{"compound": "MgPbO3", "space_group": "R3c", "method": "DFT-PBEsol", "remark": "doubtful", "mh* (harmonic average over directions) [m₀]": 1.861}